Computed values

OH-terminated α-cristobalite SiO2(101) with 4.9 single Si-OH groups per nm², band of the Hf-O stretch of OH bonded to Hf (mixed with the bend of OH bonded to Hf; the 2nd highest in wavenumber of 3 such; one mode per cell) at the reacting site before the step Hf-O-H* + ZrCl4 → Hf-O-ZrCl3* + HCl (earlier: HfCl4 binds at O-H and loses Cl as HCl, then H2O replaces the grafted group's Cl with OH, releasing HCl (three times)), 1.6 nm² cell / r²SCAN+rVV10 (remark: such values missed their lab check in r2SCAN+rVV10; less sure, as it couples to atoms that were held) / vibrational frequency in the harmonic approximation 617 cm-1
baddeleyite-type HfO2, H in an interstitial position paired with N in an interstitial position, charge 0, C1 symmetry, local vibrational mode: the 2nd highest of 4, a bend or wag of H across its bond to N / PBEsol at r²SCAN's lattice / vibrational frequency in the harmonic approximation 1396 cm-1
β-Si3N4(0001) with 6.0 NH2 and 6.0 NH per nm², band of the antisymmetric N-H stretch of weakly hydrogen-bonded NH2 bonded to Si (one mode per cell) at the reacting site after the step N-H* + SiMe3Cl → N-SiMe3* + HCl, 1.5 nm² cell / r²SCAN+rVV10 (remark: such values missed their lab check in r2SCAN+rVV10; the product may have lower forms) / vibrational frequency in the harmonic approximation 3618 cm-1 / harmonic vibrational frequency upon H-to-D isotopic substitution 2667 cm-1
clean Si(111)-2×2 with adatoms, band of the rock of SiH3 bonded to Si (4 modes per cell) at the reacting site after the step Si2H6(g) → SiH3* + SiH3* (at an adatom and the nearest rest atom (bare Si and bare Si)), 1.5 nm² cell / rev-vdW-DF2 (remark: the product may have lower forms) / mean harmonic wavenumber weighted by IR intensity 479 cm-1
α-Al2O3, C on the O site paired with C on the O site, charge -1, C1 symmetry, local vibrational mode: the 2nd highest of 2 / PBEsol at r²SCAN's lattice (remark: its lab check passed, but had no case like this; may lie within the host's longitudinal optical band) / vibrational frequency in the harmonic approximation 902 cm-1
4H-SiC, H in an interstitial position paired with H in an interstitial position, 4H polytype, charge 0, C3v symmetry, local vibrational mode: the 2nd highest of 3, mainly a rattling of the whole H2 molecule, 2-fold degenerate / PBEsol at r²SCAN's lattice / vibrational frequency in the harmonic approximation 1294 cm-1